* Si3Ge (P-4m2) with Sb on 1.04% of the Si sites (3.8×10²⁰ cm⁻³), ordered alloy, periodic array of neutral dopants, site beside 2 Si and 2 Ge, at the undoped r2SCAN lattice, site symmetry mm2, no spin-orbit coupling: TASK on r²SCAN geometries (remark: not checked against measurements; another form is close in energy, and other methods may prefer it) energy of the conduction valley at 0.33 of the way from Γ to Z relative to the band edge (undoped host) 0.254 eV, change on doping in the energy of the conduction valley at 0.33 of the way from Γ to Z relative to the band edge 0.010 eV